[DFT-PBEsol] Y7ScIn4N12 [I4/mmm]: mixing enthalpy with respect to P4/mmm Sc2InN3 and P4/mmm Y2InN3 = 14.22 meV atom⁻¹